Crystal, Symmetry, Case, Theory, Isotropic average of the lattice thermal conductivity κl at 300 K from MLP-based BTE calculations [W/m-K], Largest eigenvalue of the κl tensor at 300 K (MLIP + BTE) [W/m-K], "κL along the lowest-κ direction at 300 K (MLIP, BTE) [W/m-K]", Highest-to-lowest directional ratio of lattice thermal conductivity κl at 300 K obtained by solving the BTE with a machine learning potential (MLP), Average lattice thermal conductivity without isotope scattering at 300 K from the Boltzmann transport equation with a machine-learned interatomic potential [W/m-K], "Mean relative phonon linewidth at 300 K (BTE, machine-learning potential) [%]"
Ge2OSi6Y, R-3m, temperature: 300, "Boltzmann equation in PET-MAD, on a structure that the potential relaxed and DFT didn't", 22.11, 29.37, 7.58, 3.87, 23.87, 0.59
Al3Lu3O12V2, Ia-3d, temperature: 300, "Boltzmann equation in PET-OMat, on a structure that the potential relaxed and DFT didn't", 3.97, 3.97, 3.97, 1.00, 3.97, 2.38
Cu2O5Y2, Pnma, temperature: 300, "Boltzmann equation in PET-OMat, on a structure that the potential relaxed and DFT didn't", 3.21, 3.56, 3.03, 1.18, 3.21, 4.61
Ba4Ga2LaLuO10, P-1, temperature: 300, "Boltzmann equation in PET-MAD, on a structure that the potential relaxed and DFT didn't", 1.25, 1.29, 1.19, 1.08, 1.25, 4.30